r2SCAN+rVV10 predicts that the scandium rhodium telluride ScRhTe in F-43m has a largest principal value of the r2SCAN BTE lattice thermal conductivity tensor at 300 K of 14.41 W m⁻¹ K⁻¹. DD-r2SCANH with spin-orbit coupling predicts that Rb2KInF6 in Fm-3m has a theoretical band-gap energy of 11.25 eV.